magnesium-doped wurtzite ZnO (33.3% of cation sites), (0001) film, +3% biaxial strain, one Zn₃₂Mg₁₆O₄₈ SQS by r2SCAN (remark: not checked against measurements) → unit-cell dimension a 3.344 Å, lattice parameter c 4.980 Å
tetragonal copper dialuminide (I4/mcm), free-standing (101) slab, 3 nm thick,, 48-atomic-layer slab, Al-terminated on both sides, unrelaxed spacing of 0.34 Å to the subsurface Cu layer by r2SCAN (remark: this method missed its lab check on elements' work functions) → work function 4.63 eV
hydrogen interstitial defect in a-In-Zn-O, In/Zn = 2/1, E_F = E_CBM, μ = ½E(H₂) by r2SCAN (remark: a learned potential made the glass; not checked against measurements) → std. dev. of formation energy over sites, q = +1 0.20 eV
amorphous Si₃N₄ surface with 4.3 NH₂ nm⁻² and 4.3 NH nm⁻², reaction NH2* + butanal → N=C4H8* + H2O, 1.16 nm² surface unit cell, gas-phase pressure of 10 Pa by transition-state theory on r2SCAN+rVV10 (remark: this method missed its lab check on sticking probabilities; its edge-sharing tetrahedra may be unusually reactive; one patch of a glass that a learned potential made; the slab has a lower form; with estimated vibrations) → log10 of the prefactor of the reaction from the adsorbed state in s⁻¹ at 250 °C 11.2, log10 k_fwd (k_fwd in s⁻¹, adsorbed reactant) at 250 °C -3.0